crystal; symmetry; system; method; average nearest-neighbor distance [Å]; vertical distance between the film's topmost and bottommost nuclei [Å]; minimum nearest-neighbour distance [Å]
potassium phosphide(0001); P6_3/mmc; 10.1 Å thick; DFT (PBE); 3.364; 8.545; 3.312
Zr2HfN3(100); C2/m; 6.9 Å thick; DFT (PBE); 2.213; 4.764; 2.147